Task: estimate the DFT-PBEsol result for antipolar orthorhombic (Pbca) Hf0.5Zr0.5O2 with Mg on 3.12% of the cation sites and W on 3.12% of the cation sites (stress-free, one quasi-random Hf15Zr15MgWO64 cell) (remark: not checked against measurements).
Answer: calculated band gap (counting any defect levels) 2.54 eV

Q: What does ωB97M-V//r²SCAN+rVV10 give for atomic N adsorbed on chlorinated α-Al2O3(0001), with 5.1 terminal Cl and 5.1 bridging OH per nm² (coverage 0.73 per nm², reacted: NHCl (with HCl from the surface, on Al)) (remark: not checked against measurements; other products may be lower)?
A: The reactive adsorption energy from the gas (negative if exothermic) is -1.79 eV.

Q: What does LAK on r²SCAN geometries give for an H atom (neighbours Zn at 1.56 Å (which has 3 O); nearest O at 2.53 and 2.81 Å) at an O vacancy holding two H (charge 0; as two H on metals; the missing O was bonded to 3 In and 1 Zn; nearest metals In at 2.0 Å, In at 2.1 Å, Zn at 2.5 Å, In at 2.6 Å and Zn at 3.2 Å) in amorphous 2:1:3 indium-gallium-zinc oxide (remark: such values missed their lab check, which had only other elements; a learned potential made the glass)?
A: The quadrupole coupling C_Q of ²H is 0.071 MHz and the field-gradient asymmetry η is 0.03.

Q: What does DFT-r2SCAN give for polar orthorhombic (Pca21) HfO2 with La on 6.25% of the cation sites and Ta on 6.25% of the cation sites (biaxially strained (+2%) (001) film, single Hf28La2Ta2O64 SQS, coherent polarization reversal through the tetragonal structure) (remark: not checked against measurements; the tetragonal structure is no minimum here, so the path may pass by others)?
A: The energy of the reversed state relative to the start, with the dopants left in place is -6.6 meV per formula unit and the spontaneous polarization (half the charge switched along c) is 39.0 μC/cm².

Q: What does PBEsol on HSE06 geometries give for a substitutional O impurity at the N site paired with a vacancy on the N sublattice in gallium(III) nitride (charge +1, spin 1/2, about Cs symmetry, nucleus: N with 4 Ga at 1.94 to 1.95 Å, 3.73 Å from the atom with the most spin, mean of 2 alike)?
A: The isotropic ¹⁴N hyperfine coupling a is 13.0 MHz, the axial ¹⁴N hyperfine coupling b (A∥ = a + 2b) is 1.29 MHz, the quadrupole coupling eQVzz/h of ¹⁴N is 0.40 MHz and the net spin on the atom (in its Voronoi cell) is 0.030 electrons.

Task: estimate the r²SCAN+rVV10 result for the 4-cation-layer brookite TiO2(111) slab in vacuum (planes indexed using lattice constants 9.2, 5.4, 5.1 Å, after adsorption of 4 H2O on each face of the 74 Å² cell) (remark: not checked against measurements).
Answer: mean bond length in cation layer 1 (counted from the surface, mean of both faces) 1.935 Å and mean bond length in cation layer 2 (counted from the surface, mean of both faces) 1.942 Å

Q: What does ωB97X-D3(BJ) give for the gas-phase protolysis Pt(MeCp)(CH3)I2 + HI → Pt(MeCp)I3 + CH4?
A: The reaction entropy at 298 K and 1 bar is -11.5 J/(mol K) and the zero-point contribution to the reaction enthalpy is 6.4 kJ/mol.

Task: estimate the PBEsol ΔSCF on r²SCAN geometries result for a substitutional Cl impurity at the S site paired with a substitutional Nb impurity at the Mo site in molybdenite (molybdenum(IV) sulfide) (P6_3/mmc) (2H polytype, at the measured lattice, charge 0, atom: Cl with 2 Mo at 2.47 Å, 1 Nb at 2.50 Å and 5 S at 3.17 to 3.19 Å, part of the defect) (remark: such values missed their lab check, which had only other elements).
Answer: core-level Cl 2p binding-energy shift (relative to Cl on S's site at charge +1) -0.49 eV

Task: estimate the DFT (LDA) result for wurtzite AlN alloyed with Zn and Sn at 12.5% and 12.5% of the cation sites, respectively (zero stress, single Al36Zn6Sn6N48 SQS, lowest-energy unconstrained switching path found, 48 f.u. reversed) (remark: not checked against measurements).
Answer: switching barrier 88.5 meV per formula unit

Task: estimate the PBEsol + harmonic transition-state theory on rescaled r²SCAN geometries and vibrations result for N diffusing interstitially in elemental silver (Fm-3m) (remark: the same calculation in r2SCAN missed its lab check on diffusivities).
Answer: log10 of the diffusivity in m²/s (100 °C) -14.7, log10 of the diffusivity in m²/s (400 °C) -10.9, log10 of the diffusivity in m²/s (800 °C) -9.2, activation energy of diffusion (Arrhenius slope at 400 °C) 0.63 eV and log10 of the diffusion prefactor D0 in m²/s (400 °C) -6.3

Q: What does LAK on r²SCAN geometries give for an O atom (bonded to 3 In and 1 Zn; 3.42 Å from the defect) at an O vacancy (charge 0; the missing O was bonded to 1 In and 2 Zn; nearest metals Zn at 1.6 Å, In at 1.6 Å, Zn at 1.9 Å, Ga at 3.4 Å and Ga at 3.6 Å) in amorphous 1:2:1 indium-gallium-zinc oxide (remark: such values missed their lab check; a learned potential made the glass)?
A: The quadrupole coupling C_Q of ¹⁷O is -0.97 MHz.

Task: estimate the PBE0-D3(BJ) on r²SCAN+rVV10 geometries result for one Cl2 molecule in a-GeSe2 (lowest-energy site in one cell, centered 3.35 Å from the nearest atom of the pristine glass, shortest contact Cl–Se 2.66 Å) (remark: not checked against measurements; a learned potential made the glass; for the intact gas, which may also react with the glass; the gas is partly an ion, which semilocal DFT favours).
Answer: solution energy (from the free gas, negative if bound) -0.37 eV

Q: What does r²SCAN+rVV10 on r²SCAN geometries give for an extra Ge atom in amorphous sp²-bonded BN (mean over cells' lowest sites) (remark: not checked against measurements; the glass is a bond-switching model; the guest binds to a flaw of the glass in some cells)?
A: The transition level above valence band (+2/0) is 0.57 eV.

Q: What does DD-RSH-CAM give for a substitutional Sr impurity at the Al site in CuAu-ordered GaAlAs2 (ordered alloy) (remark: a lower state may be missing; a further charge may be stable; this method missed its lab check)?
A: The lowest stable charge is -1 e.

Task: estimate the r²SCAN+rVV10//rev-vdW-DF2 result for the reaction HI* → H* + I* on Si-terminated Mo5Si3(110) (remark: the same calculation in rev-vdW-DF2 missed its lab check).
Answer: activation barrier from the adsorbed reactant 0.10 eV and energy of the transition state relative to the gas-phase reactant -0.47 eV

Q: What does r²SCAN on HSE06 geometries give for a substitutional Bi atom in silicon (charge 0, spin 1/2, about Td symmetry, nucleus: Si with 4 Si at 2.36 Å, 4.48 Å from the atom with the most spin, mean of 6 alike) (remark: the cell is far too small for this state)?
A: The net spin on the atom (in its Voronoi cell) is 0.003 electrons.

Q: What does HSE06 ΔSCF on r²SCAN geometries give for Al on Zr's site next to Al on Zr's site in monoclinic ZrO2 (P21/c) (charge -2, atom: Al with 6 O at 1.87 to 2.26 Å, part of the defect) (remark: such values missed their lab check, which had only other elements)?
A: The core-level Al 2p binding-energy shift (relative to Al on Zr's site at charge -1) is -0.43 eV.

Q: What does B3LYP-D4/C-PCM give for the transition state in the aqueous oxidation of the Si-Si bond of Si(SiH3)(OH)2-SiH3 (a cluster model of silicon) by ClO⁻ (3 further explicit waters, etchant at 1 mol/L, one-step oxidation; at this point: 2 Si-O bonds form, Si-Si breaks and O-Cl breaks)?
A: The Si-Si distance (bond to the leaving group) is 2.350 Å, the magnitude of the imaginary frequency is 87 cm-1, the Si-O distance (forming bond) is 2.413 Å and the angle between the forming bond and the bond to the leaving group is 73 degrees.

Task: estimate the DFT-r2SCAN result for P substituting for Ni at the metastable form of the coincidence interface of Si-terminated NiSi2(111) with N-terminated TiN(111) (on the most open Ni position, 1 solute per 0.88 nm², 7:12 surface-cell ratio, 10.9° in-plane rotation, TiN under -2.8% and -2.8% strain) (remark: not checked against measurements; an idealized interface, with no sites tried inside the TiN; the clean interface may be only metastable).
Answer: segregation energy from a substitutional site in bulk NiSi2 (negative if bound) -2.34 eV

Q: What does DFT-HSE06 give for F on O's site next to Ti on Hf's site in HfZrO4 (Pc) (polar orthorhombic phase, Hf and Zr in alternate (001) planes, charge 0, spin 1/2, on the O site with 2 Hf and 1 Zr at a mean 2.11 Å, about C1 symmetry, nucleus: Ti with 6 O at 2.02 to 2.43 Å and 1 F at 2.15 Å, part of the defect and with the most spin) (remark: transition-metal guests' couplings missed their lab check; much of the isotropic part may be the PAW potential's error; the orbital term is left out, and may be large)?
A: The isotropic ⁴⁷Ti hyperfine coupling a is 46.7 MHz.

Task: estimate the r²SCAN with HSE06 band edges result for a substitutional Ru impurity at the Al site in GaAl3P4 (P-43m) (ordered alloy) (remark: less sure for a partly filled d or f shell).
Answer: transition level above valence band (+1/0) 1.16 eV, transition level below conduction band (+1/0) 1.14 eV, transition level above valence band (0/-1) 1.83 eV and transition level below conduction band (0/-1) 0.47 eV

Task: estimate the binary-encounter-Bethe (BEB) theory on Hartree-Fock orbitals with an ωB97M-V threshold result for gaseous Ga(PH3) (name: (phosphine)gallium) (remark: this method missed its lab check).
Answer: peak total electron-impact ionization cross section 9.52 Å²

Q: What does r²SCAN+rVV10 give for the etch step (*N)2(*NH)Si(OH) + H2O(g) + NH3(g) → (*N)(*NH)Si(OH)2 + *NH + NH3(g) (H2O breaking the Si-N back bond (to *N), with NH3 as the proton's relay) on β-Si3N4(0001) with 6.0 NH2 and 6.0 NH per nm² (1.50 nm² cell) (remark: not checked against measurements)?
A: The co-adsorption energy of both molecules before reaction (negative if bound) is -0.96 eV, the reaction energy (from the separated reactants to the separated products) is 0.88 eV, the reaction energy (from the separated reactants to the separated products, at the best site found) is 0.03 eV and the reaction energy (from the separated reactants to the adsorbed products, before desorption) is 0.58 eV.

Q: What does transition-state theory with Eckart tunneling on PBE0-D3(BJ)//ωB97X-D3(BJ) give for the gas-phase ligand exchange Ti(CH3)Cl3 + SiH(CH3)3 → TiHCl3 + Si(CH3)4 (remark: not checked against measurements)?
A: The log10 of the rate constant in cm³ molecule⁻¹ s⁻¹ (100 °C, high-pressure limit) is -31.0, the log10 of the rate constant in cm³ molecule⁻¹ s⁻¹ (200 °C, high-pressure limit) is -27.8, the log10 of the rate constant in cm³ molecule⁻¹ s⁻¹ (300 °C, high-pressure limit) is -25.7 and the log10 of the rate constant in cm³ molecule⁻¹ s⁻¹ (400 °C, high-pressure limit) is -24.2.